Calculated properties

Compound	Symmetry	System	Theory	Result	measured
Sn3HfS3Se5	P3m1	-2% biaxial strain parallel to (0001)	r2SCANh	lowest photon energy hν with α ≥ 10 μm⁻¹ 2.597 eV; power reflection coefficient at 589 nm 28.30 %; RI at 589 nm 3.272; extinction coefficient at 589 nm 0.058; RI at 193 nm 2.598; extinction coefficient at 193 nm 2.318	-
KSrAs	P4/nmm	-	LAK	lowest photon energy hν with α ≥ 10 μm⁻¹ 2.369 eV; power reflection coefficient at 589 nm 24.73 %; RI at 589 nm 2.956; extinction coefficient at 589 nm 0.242; RI at 193 nm 0.731; extinction coefficient at 193 nm 1.104	-
8H-silicon carbide	-	-	evGW0@r2SCAN	lowest photon energy hν with α ≥ 10 μm⁻¹ 5.627 eV; power reflection coefficient at 589 nm 19.05 %; RI at 589 nm 2.549; extinction coefficient at 589 nm 0.000; RI at 193 nm 3.721; extinction coefficient at 193 nm 0.573	SiC (phase not stated): refractive index 2.6 (at 1060 nm, 298 K)
MnZr3O8	R-3m	-	r2SCAN+rVV10	lowest photon energy hν with α ≥ 10 μm⁻¹ 2.636 eV; power reflection coefficient at 589 nm 23.22 %; RI at 589 nm 2.860; extinction coefficient at 589 nm 0.006; RI at 193 nm 2.463; extinction coefficient at 193 nm 1.174	-
Cu2ZnSiSe4	Pmn21	at 2 GPa	LDA	lowest photon energy hν with α ≥ 10 μm⁻¹ 2.242 eV; power reflection coefficient at 589 nm 31.81 %; RI at 589 nm 3.549; extinction coefficient at 589 nm 0.356; RI at 193 nm 1.970; extinction coefficient at 193 nm 2.151	-
SrPbZn2O2S2	P3m1	+2.4% axial strain in the [11-20] direction	DD-r2SCANH	lowest photon energy hν with α ≥ 10 μm⁻¹ 4.409 eV; power reflection coefficient at 589 nm 15.94 %; RI at 589 nm 2.329; extinction coefficient at 589 nm 0.000; RI at 193 nm 2.660; extinction coefficient at 193 nm 1.120	-
As4Se2S3	C2/c	-	r2SCAN+D3(BJ)	lowest photon energy hν with α ≥ 10 μm⁻¹ 1.764 eV; power reflection coefficient at 589 nm 35.01 %; RI at 589 nm 3.663; RI at 193 nm 1.937; extinction coefficient at 193 nm 1.772	-
Pd2PtZn2O8	C2/m	-	HSE12	lowest photon energy hν with α ≥ 10 μm⁻¹ 3.354 eV; power reflection coefficient at 589 nm 20.70 %; RI at 589 nm 2.669; extinction coefficient at 589 nm 0.000; RI at 193 nm 2.504; extinction coefficient at 193 nm 1.752	-
coesite (SiO2)	C2/c	+1% biaxial strain in the (100) plane	r2SCAN	lowest photon energy hν with α ≥ 10 μm⁻¹ 8.342 eV; power reflection coefficient at 589 nm 5.071 %; RI at 589 nm 1.581; extinction coefficient at 589 nm 0.000; RI at 193 nm 1.724; extinction coefficient at 193 nm 0.000	unstrained SiO2 (coesite, C2/c): refractive index 1.596 (single value)
chalcopyrite CuGaSe2	I-42d	-0.8% biaxial strain in the (110) plane	PBEsol	lowest photon energy hν with α ≥ 10 μm⁻¹ 1.526 eV; power reflection coefficient at 589 nm 34.51 %; RI at 589 nm 3.172; extinction coefficient at 589 nm 1.403; RI at 193 nm 2.045; extinction coefficient at 193 nm 2.072	unstrained CuGaSe2 (I-42d): refractive index 2.74 (single crystal, at 2480 nm)
MgAu2F8	I422	-	r2SCAN	lowest photon energy hν with α ≥ 10 μm⁻¹ 4.348 eV; power reflection coefficient at 589 nm 9.301 %; RI at 589 nm 1.878; extinction coefficient at 589 nm 0.002; RI at 193 nm 1.220; extinction coefficient at 193 nm 1.029	-
Ga4AlP2As3	Imm2	-1.2% biaxial strain in the (010) plane	r2SCAN	lowest photon energy hν with α ≥ 10 μm⁻¹ 2.618 eV; power reflection coefficient at 589 nm 32.34 %; RI at 589 nm 3.635; RI at 193 nm 1.500; extinction coefficient at 193 nm 2.914	-
Ba2BiTaO6	R-3	pressure: 6 GPa	revTPSS	lowest photon energy hν with α ≥ 10 μm⁻¹ 3.238 eV; power reflection coefficient at 589 nm 18.97 %; RI at 589 nm 2.543; extinction coefficient at 589 nm 0.000; RI at 193 nm 1.948; extinction coefficient at 193 nm 1.464	-
high-pressure clinoenstatite (magnesium metasilicate)	-	-	PBEsol	lowest photon energy hν with α ≥ 10 μm⁻¹ 6.321 eV; power reflection coefficient at 589 nm 7.499 %; RI at 589 nm 1.754; extinction coefficient at 589 nm 0.000; RI at 193 nm 2.025; extinction coefficient at 193 nm 0.158	MgSiO3 (amorphous): refractive index 1.5802 (at 589 nm, glass)
PoBiBr	P3m1	+2% axial strain in the [11-20] direction	PBE0	lowest photon energy hν with α ≥ 10 μm⁻¹ 2.474 eV; power reflection coefficient at 589 nm 34.17 %; RI at 589 nm 3.811; extinction coefficient at 589 nm 0.113; RI at 193 nm 0.542; extinction coefficient at 193 nm 1.963	-
SnSi5N8	Pm	+4.5% shear strain between [010] and [001]	GW (G0W0 from r2SCAN)	lowest photon energy hν with α ≥ 10 μm⁻¹ 6.125 eV; power reflection coefficient at 589 nm 10.74 %; RI at 589 nm 1.975; extinction coefficient at 589 nm 0.000; RI at 193 nm 2.371; extinction coefficient at 193 nm 0.208	-